Q: What does r²SCAN+U give for La2ZnMnO6 [C2/m]?
A: The energy above hull (E_hull) is 0.0 meV per atom and the calculated density is 6.94 g/cm3.